GGA-PBE gives monoclinic LuScTa2O8 [C2] a reciprocal of the direction-averaged inverse hole effective mass of 2.095 mₑ, a shear modulus (VRH average) of 63.67 GPa and a Young's modulus (Voigt–Reuss–Hill average) of 168.3 GPa.

LDA gives K2BiAsSnS6 [P3] (+2% biaxial strain in the (0001) plane) a reciprocal of the direction-averaged inverse hole effective mass of 0.835 mₑ, a strain energy per atom of 4.952 meV per atom and a half-trace of the in-plane stress tensor (compression negative) of 1.614 GPa.

WC gives monoclinic GeSi3O8 [C2/m] ((100) in-plane biaxial strain of +2%, no out-of-plane cell relaxation) a reciprocal of the direction-averaged inverse hole effective mass of 1.283 mₑ.

PBE+D3(BJ) gives rhombohedral In4Se3S [R3m] a reciprocal of the direction-averaged inverse hole effective mass of 0.125 mₑ.

GGA-PBE gives SiO2 [P6222] (+1.5% biaxial strain in the (10-10) plane) (remark: doubtful) a reciprocal of the direction-averaged inverse hole effective mass of 3.106 mₑ.

optB88-vdW predicts that 2H-WSSe [P63mc] (+1% biaxial strain in the (0001) plane) has a reciprocal of the direction-averaged inverse hole effective mass of 0.753 mₑ, a strain energy per atom of 2.884 meV per atom and a half-trace of the in-plane stress tensor (compression negative) of 2.395 GPa.

optB86b-vdW gives trigonal SbPbPO6 [P312] a reciprocal of the direction-averaged inverse hole effective mass of 0.690 mₑ.

PBE+D3(BJ) gives trigonal InGa3Te4 [P3m1] (remark: doubtful: the gap is so narrow that the bands may be inverted) a reciprocal of the direction-averaged inverse hole effective mass of 0.095 mₑ.